When substitutional Ag on the Ge site in copper germanium sulfide (space group Imm2) (1 of 5 replaced) is calculated with r2SCAN+SOC, the density of states N(E) averaged over approximately EF ± 0.4 eV is 0.342 states/eV per atom.
When Cu substituting for Ag (site 2 of 3) in Ni2AgIn (space group P-6m2) (1 in 9) is calculated with DFT-PBEsol, the energy of substitution is 0.2 eV.
When the (010) surface of Y2PtGa2 (space group C2/m) (6.4 Å film) is calculated with DFT-r2SCAN, the workfunction is 3.8 eV.
We ran DFT-r2SCAN on Au5Cu4Al (space group P4/mmm) and found that its lattice parameter a is 3.193 angstrom and its c-axis lattice parameter is 14.50 angstrom.
We ran DFT-r2SCAN on Sr4Au2O (space group I4/mmm) and found that its average volume per atom is 29 Å³ per atom.
We ran DFT-PBEsol on intermetallic Ru₃Pt₂Ni (space group Cm) and found that its average volume per atom is 13 Å³ per atom.
When a neutral native Ti interstitial in hafnium titanium nickel germanide HfTiNi₂Ge₄ (space group P4mm) (periodic cell with 32 atoms) is calculated with DFT (LDA), the density of states N(E) averaged over approximately EF ± 0.4 eV is 0.652 states/eV per atom.
When Al substituting for Sn (5-fold site) in Sr2MgIr4Sn3 (space group P-4m2) (16.7% Al) is calculated with OFR2, the density of states N(E) averaged over approximately EF ± 0.4 eV is 0.401 states/eV per atom.
We ran SevenNet-0 (machine-learned potential) on a (10-11)-oriented AlB2-type scandium diboride surface (space group P6/mmm) (4.3 Å thin film) and found that its E_surf is 1.9 J/m^2.
We ran DFT-r2SCAN on Nb2Ir2In (space group P4/mbm) and found that its lattice parameter a is 7.707 angstrom, its c-axis lattice parameter is 2.940 angstrom, its crystallographic density Dx is 13.03 g/cm³, its average distance from each atom to its closest neighbor is 2.744 angstrom and its shortest interatomic distance d_min is 2.694 angstrom.
We ran optPBE-vdW on a neutral Ga-on-Zn antisite (14-fold site) in Pd4Zn2GaSn (space group P4/mmm) (32-atom cell, from the pure elements) and found that its E_f is 0.1 eV.
When the lanthanum yttrium rhodium germanide LaYRh₂Ge₄ (space group C2/m) is calculated with DFT-r2SCAN, the density of states N(E) averaged over approximately EF ± 0.4 eV is 0.393 states/eV per atom.
When the (110) surface of Ba3Zn4Ge2 (space group C2/m) (16.5 Å film) is calculated with DFT-HSE06, the density of states N(E) averaged over approximately EF ± 0.2 eV is 0.469 states/eV per atom.
When the (11-20) surface of In5P4As (space group R-3m) (3.9 Å film) is calculated with DFT-PBEsol, the E_surf is 0.6 J/m^2.
When substitutional I on the Se site (site 3 of 4) in 6R-tantalum diselenide (space group R3m) (1 of 16 replaced) is calculated with vdW-DF2, the density of states N(E) averaged over approximately EF ± 0.4 eV is 0.474 states/eV per atom.
We ran SevenNet-l3i5 (machine-learned potential) on substitutional Sc on the Nb site (site 2 of 2) in niobium diselenide (space group P6₃/mmc) (1 of 12 replaced) (remark: doubtful: it includes the strain energy of another functional's geometry) and found that its energy of substitution is -1.1 eV.
We ran r2SCAN+rVV10 on the potassium tantalum lead oxide K₃Ta₂PbO₉ (space group P-3m1) and found that its density of states N(E) averaged over approximately EF ± 0.4 eV is 0.454 states/eV per atom.
When Ag substituting for Sr in tetragonal SrHfO3 (space group I4/mcm) (1 in 6) is calculated with DFT-r2SCAN, the energy of substitution is 8.0 eV.
When a (100)-oriented InAl₄As₃Sb₂ surface (space group C2) (18.8 Å thin film) is calculated with DFT-HSE06, the E_surf is 1.2 J/m^2.
When the cobalt nickel silicide Co₆NiSi₇ (space group C2/m) is calculated with HISS, the density of states N(E) averaged over approximately EF ± 0.4 eV is 0.149 states/eV per atom, the spin polarization near EF is -7.94 % and the highest spin magnetic moment among all atomic sites is 1.142 μ_B.
When a (110)-cut slab of intermetallic MgScRhPd (~11 Å thick, outermost Mg replaced by Ag) is calculated with DFT-HSE06, the calculated band-gap energy is 0.0 eV.
When substitutional P on the S site (site 3 of 4) in tantalum tungsten molybdenum sulfide Ta₂WMoS₈ (space group Imm2) (1 of 16 replaced) is calculated with r2SCAN+D3(BJ), the density of states N(E) averaged over approximately EF ± 0.4 eV is 0.318 states/eV per atom.
We ran vdW-DF-cx on a sheet of WMo2Se3Te3 (space group Cm) (2 layers) (remark: doubtful) and found that its electron affinity is 3.6 eV.
We ran DFT-PBEsol on a neutral Pt vacancy (site 3 of 4) in ZrTi2Pt9 (space group P4/mmm) (24-atom cell) (remark: doubtful: the average over energy may be far from the value at the Fermi level itself, and can even change the other way) and found that its density of states N(E) averaged over approximately EF ± 0.4 eV is 0.593 states/eV per atom.